{"formula": "zinc-blende boron nitride", "case": "point defect Co(B), minimum-energy configuration at every charge state", "xc": "r²SCAN", "remark": "not checked against measurements", "relaxation volume (charge -1, Fermi level at the valence band top) [Å³]": 9.7, "relaxation volume (charge -1, Fermi level at the conduction band bottom) [Å³]": 9.2, "slope of the formation energy with tensile biaxial strain in the (001) plane (charge -1, Fermi level at the valence band top) [meV/%]": -373, "slope of the formation energy with tensile strain under uniaxial stress along [110] (charge -1, Fermi level at the valence band top) [meV/%]": -188}
{"formula": "diamond cubic silicon", "case": "point defect Ir(Si), minimum-energy configuration at every charge state", "xc": "r²SCAN", "relaxation volume (charge +1, Fermi level at the valence band top) [Å³]": -2.4, "relaxation volume (charge +1, Fermi level at the conduction band bottom) [Å³]": -5.2, "slope of the formation energy with tensile biaxial strain in the (001) plane (charge +1, Fermi level at the valence band top) [meV/%]": 18, "slope of the formation energy with tensile strain under uniaxial stress along [110] (charge +1, Fermi level at the valence band top) [meV/%]": 9}
{"formula": "zinc-blende GaAs", "sg": "F-43m", "case": "O on As's site next to a vacancy of Ga, in its lowest form at each charge", "xc": "HSE", "relaxation volume (charge -1, Fermi level at the valence band top) [Å³]": -29.8, "relaxation volume (charge -1, Fermi level at the conduction band bottom) [Å³]": -48.7, "slope of the formation energy with tensile biaxial strain in the (001) plane (charge -1, Fermi level at the valence band top, minimum over orientations) [meV/%]": 127, "slope of the formation energy with tensile biaxial strain in the (001) plane (charge -1, Fermi level at the valence band top, maximum over orientations) [meV/%]": 168, "slope of the formation energy with tensile strain under uniaxial stress along [110] (charge -1, Fermi level at the valence band top, minimum over orientations) [meV/%]": 30, "slope of the formation energy with tensile strain under uniaxial stress along [110] (charge -1, Fermi level at the valence band top, maximum over orientations) [meV/%]": 134}
{"formula": "OsAl", "sg": "Pm3̄m", "case": "V_Os–B complex, B coordination: 7 Os + 1 Al, one Al atom shifted from Al site to Os site", "xc": "r²SCAN", "remark": "rough, from a coarse k-mesh", "relaxation volume [Å³]": -3.6}
{"formula": "C (carbon)", "sg": "Fd3̄m", "case": "As(C)-N(C) complex, minimum-energy configuration at every charge state", "xc": "DD-r2SCAN", "remark": "the pair may not be bound", "relaxation volume (charge +2, Fermi level at the valence band top) [Å³]": 10.7, "relaxation volume (charge +2, Fermi level at the conduction band bottom) [Å³]": 12.4, "slope of the formation energy with tensile biaxial strain in the (001) plane (charge +2, Fermi level at the valence band top) [meV/%]": -560, "slope of the formation energy with tensile strain under uniaxial stress along [110] (charge +2, Fermi level at the valence band top, minimum over orientations) [meV/%]": -288, "slope of the formation energy with tensile strain under uniaxial stress along [110] (charge +2, Fermi level at the valence band top, maximum over orientations) [meV/%]": -266}
{"formula": "Au", "sg": "Fm-3m", "case": "vacancy of Au", "xc": "GGA-PBEsol", "remark": "this method missed its lab check", "relaxation volume [Å³]": -6.7, "slope of the formation energy with tensile biaxial strain in the (111) plane [meV/%]": 46, "slope of the formation energy with tensile strain under uniaxial stress along [100] [meV/%]": 5}
{"formula": "bixbyite indium(III) oxide", "sg": "Ia3̄", "case": "N(O)-V(In) complex, minimum-energy configuration at every charge state", "xc": "HSE", "remark": "an unsure charge correction; not checked against measurements", "relaxation volume (charge +4, Fermi level at the valence band top) [Å³]": 13.4, "relaxation volume (charge +4, Fermi level at the conduction band bottom) [Å³]": 37.2}
{"formula": "β-gallium(III) oxide", "sg": "C2/m", "case": "point defect Hg(Ga), minimum-energy configuration at every charge state", "xc": "HSE", "remark": "not checked against measurements", "relaxation volume (charge +1, Fermi level at the valence band top) [Å³]": 9.5, "relaxation volume (charge +1, Fermi level at the conduction band bottom) [Å³]": 16.9}
{"formula": "4H-SiC", "sg": "P63mc", "case": "P on Si's site next to interstitial F, in its lowest form at each charge", "xc": "DD-r2SCAN", "remark": "the pair may not be bound; not checked against measurements", "relaxation volume (charge +2, Fermi level at the valence band top) [Å³]": 7.5, "relaxation volume (charge +2, Fermi level at the conduction band bottom) [Å³]": 8.5, "slope of the formation energy with tensile biaxial strain in the (001) plane (charge +2, Fermi level at the valence band top) [meV/%]": -62, "slope of the formation energy with tensile strain under uniaxial stress along [100] (charge +2, Fermi level at the valence band top, minimum over orientations) [meV/%]": -26, "slope of the formation energy with tensile strain under uniaxial stress along [100] (charge +2, Fermi level at the valence band top, maximum over orientations) [meV/%]": -23}
{"formula": "Mo (molybdenum)", "sg": "Im3̄m", "case": "point defect Rh(Mo)", "xc": "GGA-PBEsol", "remark": "this method missed its lab check", "relaxation volume [Å³]": -1.6, "slope of the formation energy with tensile biaxial strain in the (110) plane [meV/%]": 31, "slope of the formation energy with tensile strain under uniaxial stress along [100] [meV/%]": 14}
{"formula": "zinc-blende GaP", "sg": "F-43m", "case": "O on P's site, in its lowest form at each charge", "xc": "HSE", "remark": "not checked against measurements", "relaxation volume (charge +1, Fermi level at the valence band top) [Å³]": -9.9, "relaxation volume (charge +1, Fermi level at the conduction band bottom) [Å³]": -13.1, "slope of the formation energy with tensile biaxial strain in the (001) plane (charge +1, Fermi level at the valence band top) [meV/%]": 62, "slope of the formation energy with tensile strain under uniaxial stress along [110] (charge +1, Fermi level at the valence band top, minimum over orientations) [meV/%]": -4, "slope of the formation energy with tensile strain under uniaxial stress along [110] (charge +1, Fermi level at the valence band top, maximum over orientations) [meV/%]": 64}
{"formula": "β-silicon nitride", "case": "Al(Si)-V(N) complex, minimum-energy configuration at every charge state", "xc": "r²SCAN", "remark": "not checked against measurements", "relaxation volume (charge +2, Fermi level at the valence band top) [Å³]": 9.6, "relaxation volume (charge +2, Fermi level at the conduction band bottom) [Å³]": 14.2, "slope of the formation energy with tensile biaxial strain in the (001) plane (charge +2, Fermi level at the valence band top) [meV/%]": -338, "slope of the formation energy with tensile strain under uniaxial stress along [100] (charge +2, Fermi level at the valence band top, minimum over orientations) [meV/%]": -132, "slope of the formation energy with tensile strain under uniaxial stress along [100] (charge +2, Fermi level at the valence band top, maximum over orientations) [meV/%]": -70}